Simulation summary

KMg2Al3Si2O10F2 (space group C2, No. 5) | r2SCAN meta-GGA | net magnetic moment 0.00 μB per atom
In2SnTe (space group I-42d, No. 122) | Boltzmann equation in the hybrid HSE06 | share of the lattice thermal conductivity that is tunnelling between modes at 300 K by the Boltzmann equation in HSE06 2.37 % | mean width of the phonons, as a share of their frequency, at 300 K by the Boltzmann equation in HSE06 1.84 %
Mn2FeGa3 (space group Cmce) | r2SCAN meta-GGA | calculated band gap 0.00 eV
ScZrN (space group P-6m2) | r2SCAN meta-GGA | formation energy -1.38 eV per atom
Fe8Co3 (space group C2/m, No. 12), (40-3) surface | r2SCAN meta-GGA | surface energy 2.67 J/m²
NaAlSe2 (space group I4/mcm, No. 140) | r2SCAN meta-GGA | formation energy -1.21 eV per atom
Hf4MoN4 (space group I4/m, No. 87), (310) surface | r2SCAN meta-GGA | surface energy 1.81 J/m²
LiGdCuTe4 (space group Pmm2, No. 25) | r2SCAN meta-GGA (remark: the magnetic order is undecided) | largest atomic moment 7.05 μB | magnetisation 0.00 T | size of the spin polarisation at Fermi level 0.00 % | lead of parallel spins over the best other order -7 meV per magnetic atom
Ag2MgSiTe4 (space group I-4) | r2SCAN, static, by perturbation theory | powder-averaged static d 57.684 pm/V | largest static d for like polarisations 78.81 pm/V
Li4NiSi2O7 (space group Cc, No. 9) | r2SCAN+U (remark: without scattering by spins) | lattice thermal conductivity along a at 300 K by the Boltzmann equation in r2SCAN+U 4.33 W/(m K) | lattice thermal conductivity along b at 300 K by the Boltzmann equation in r2SCAN+U 3.34 W/(m K) | lattice thermal conductivity along c at 300 K by the Boltzmann equation in r2SCAN+U 4.18 W/(m K) | lattice thermal conductivity in its best direction at 300 K by the Boltzmann equation in r2SCAN+U 4.67 W/(m K) | mean lattice thermal conductivity with one isotope of each element at 300 K by the Boltzmann equation in r2SCAN+U 4.01 W/(m K)
YPS (space group Pnma, No. 62) | HSE06 hybrid DFT | calculated band gap 0.90 eV
CaGa2Te4 (space group Cccm) | Boltzmann equation in r2SCAN | share of the lattice thermal conductivity that is tunnelling between modes at 300 K by the Boltzmann equation in r2SCAN 9.09 % | ratio of the best direction's lattice thermal conductivity to the worst's at 300 K by the Boltzmann equation in r2SCAN 2.31 | lattice thermal conductivity in its worst direction at 300 K by the Boltzmann equation in r2SCAN 0.81 W/(m K) | mean width of the phonons, as a share of their frequency, at 300 K by the Boltzmann equation in r2SCAN 3.06 % | mean lattice thermal conductivity in r2SCAN at 300 K 1.18 W/(m K)